DFT (PBEsol) predicts that ordered ZnTe₀.₇₅Se₀.₂₅ (space group No. 38) (remark: without LO-TO splitting) has a highest zone-center phonon frequency of 206 cm-1. vdW-DF predicts that GaPOS₃ (space group No. 1) has a formation energy of -0.87 eV/atom. vdW-DF-cx predicts that CaH₄S₂Br₂ (space group No. 12) has a lowest optical phonon at the zone centre (negative if imaginary) of -230.4 cm⁻¹. DD-RSH-CAM gives Sn₂TaNbO₇ (space group No. 8) (under uniaxial strain of +2% in the [001] direction) a calculated band gap of 3.11 eV. DFT-LDA gives InCoF₆ (space group No. 148) a net magnetic moment of 0.50 μB/atom. r2SCAN meta-GGA predicts that ordered Mg₀.₅CdZn₀.₅SO (space group No. 6) has a hole mass (harmonic mean over directions) of 0.562 m_e, a highest zone-centre vibration of the computed cell of 563.5 cm⁻¹ and an energy of mixing from MgCd2ZnO4 and MgCd2ZnS4 in the Pm structure of 2.765 meV/atom. r²SCAN+SOC gives CaAg₂In (space group No. 225) a volume of 21.4 Å³/atom. DFT (PBEsol) gives Ga₂AlPAs₂ (space group No. 8) a transverse speed of sound in a polycrystal of 3.184 km/s, an elastic Debye temperature of 376.4 K and a hole mass (harmonic mean over directions) of 0.191 m_e. PET-OMat-S (machine-learned potential) predicts that Ag₂CdSnS₄ (space group No. 6) (under uniaxial strain of +3% in the [100] direction) has an energy relative to the unstrained cell of 3.928 meV/atom and a uniaxial stress, positive in tension of 1.685 GPa. DFT (PBEsol) gives HgYAuGa (space group No. 216) a Poisson's ratio (Hill average) of 0.414, a longitudinal speed of sound in a polycrystal of 3.132 km/s, a transverse speed of sound in a polycrystal of 1.199 km/s and an elastic Debye temperature of 149.0 K. HSE06 hybrid DFT predicts that Ti₂N₂O (space group No. 139) has a calculated band gap of 1.77 eV. mBJ gives Ba₂Bi₂O₅ (space group No. 123) a calculated band gap of 0.00 eV.